When the (1 0 0) surface of orthorhombic YMnO$_3$ in Pnma, No. 62 is calculated with r2SCAN, the semilocal electron affinity is 3.66 eV and the semilocal ionisation energy is 4.61 eV.

When the (1 1 0) surface of tetragonal In$_2$SbP in I$\bar{4}$2d, No. 122 is calculated with r2SCAN+rVV10, the semilocal electron affinity is 4.50 eV and the semilocal ionisation energy is 4.98 eV.

When the (2 1 1) surface of cubic Y$_2$Mn$_2$O$_7$ in Fd$\bar{3}$m, No. 227 is calculated with r2SCAN (remark: a learned potential puts a cut that couldn't be used 0.44 J/m² lower), the semilocal electron affinity is 4.07 eV and the semilocal ionisation energy is 5.87 eV.

We ran r2SCAN+rVV10 on the (10$\bar{1}$0) surface of 2H-AuAlO$_2$ in P6$_3$/mmc, No. 194 and found that its semilocal electron affinity is 4.19 eV and its semilocal ionisation energy is 5.17 eV.